Crystal & Space group & Case & Theory & Result \\
\hline
NbSi₂Ti & Cmmm, No. 65 & (010)-oriented surface, 9.0 Å thick film & DFT (LDA) & N(E) within ~0.2 eV of EF 0.715 states/eV per atom \\
Fe3PtNi2 & Cmmm & (100) surface, 3.7 Å film & DFT (LDA) & N(E) within ~0.2 eV of EF 1.052 states/eV per atom; spin polarization P close to the Fermi level -54.86 %; highest spin magnetic moment among all atomic sites 3.038 μB \\
CoNiSi₄ & P4/mmm, No. 123 & (101)-oriented surface, 9.2 Å thick film & DFT (PBE) & N(E) within ~0.2 eV of EF 0.219 states/eV per atom \\
Cu₅Ni & C2/m, No. 12 & (010)-oriented surface, 11.3 Å thick film & DFT (r2SCAN) & N(E) within ~0.2 eV of EF 0.386 states/eV per atom \\